formula & space group & theory & remark & energy of mixing from Ca2TeF2 and Ca2SeF2 in the I4/mmm structure [meV/atom] \\
\hline
orthorhombic Ca$_{4}$F$_{4}$SeTe & #65 & WC & doubtful: it includes the strain energy of another functional's geometry & 8.544 \\